Calculations on PbNi2V2O8 (I41cd) with derived from displacements and Berry phases for the dielectric response (r2SCAN+U) yield an average frequency ω$_{avg}$ of the polar lattice vibrations of 100 cm^-1.
Calculations on CdNi$_2$TeO$_6$ (R3) with derived from displacements and Berry phases for the dielectric response (r2SCAN+U) yield an average frequency ω$_{avg}$ of the polar lattice vibrations of 233 cm^-1.
With derived from displacements and Berry phases for the dielectric response (r2SCAN+U), we obtain for GdTiSbO$_6$ (P312) an average frequency ω$_{avg}$ of the polar lattice vibrations of 177 cm^-1.
Calculations on SrNi$_4$O$_8$ (R$\bar{3}$m) with derived from displacements and Berry phases for the dielectric response (r2SCAN+U) yield an average frequency ω$_{avg}$ of the polar lattice vibrations of 172 cm^-1.
With derived from displacements and Berry phases for the dielectric response (r2SCAN+U), we obtain for MgMnCr$_4$O$_8$ (F$\bar{4}$3m) an average frequency ω$_{avg}$ of the polar lattice vibrations of 399 cm^-1.
With derived from displacements and Berry phases for the dielectric response (r2SCAN), we obtain for BaCrF$_5$ (P2$_1$2$_1$2$_1$) an average frequency ω$_{avg}$ of the polar lattice vibrations of 119 cm^-1.
With derived from displacements and Berry phases for the dielectric response (r2SCAN+U), we obtain for NiCoV$_4$O$_{12}$ (C2) an average frequency ω$_{avg}$ of the polar lattice vibrations of 246 cm^-1.